First-principles data

Calculations on an ordered monolayer of the thiol C11H25NS (R-SH → RS* + H*, R = 11-aminoundecyl, H* on a surface anion) on bare rutile SnO2(110) (2.33 molecules per nm², 1 per cell) with rev-vdW-DF2 (remark: not checked against measurements; sensitive to the slab's thickness) yield an energy change per molecule on reaction of the gas with the uncoated surface (negative if energy is released) of -2.89 eV and a SAM formation energy per area vs the unfunctionalized surface and gas-phase precursor (favorable when negative) of -6.7 eV/nm².